Computed values

With optB88-vdW, we obtain for rock-salt terbium mononitride (remark: 4f levels left out) a calculated smallest direct gap of 0.34 eV.